Simulation summary

α-cristobalite SiO2(101) with 4.9 single silanols per nm², band of the O-H stretch of hydrogen-bonded OH bonded to Si (one mode per cell) at the reacting site before the step O-HfCl2(OH)* + H2O → O-HfCl(OH)2* + HCl (earlier: HfCl4 binds at O-H and loses Cl as HCl, then H2O replaces the grafted group's Cl with OH, releasing HCl), 1.6 nm² cell
functional: r2SCAN+rVV10
remark: such values missed their lab check in r2SCAN+rVV10; rough for a hydrogen-bonded group
0→1 transition wavenumber (Morse oscillator estimate): 3148 cm⁻¹